{"compound": "Y4CuIn", "space_group": "P21/m", "system": "Sr substituting for Y (12-fold site), 1 in 16", "method": "LDA", "remark": "doubtful: it includes the strain energy of another functional's geometry", "substitution energy [eV]": 0.38}
{"compound": "GaMn2InO6", "space_group": "No. 146", "system": "N-for-O substitution (N_{O}) (3-fold site), 1 in 24", "method": "r2SCAN", "substitution energy [eV]": 3.46}
{"compound": "SnGa2Au2", "space_group": "No. 194", "system": "Al-for-Ga substitution (Al_{Ga}), 1 in 12", "method": "r2SCAN", "substitution energy [eV]": -0.34}
{"compound": "tetradymite-type Sb2SeTe2", "space_group": "R-3m", "system": "Al substituting for Sb, 1 in 14", "method": "rVV10", "substitution energy [eV]": -0.65}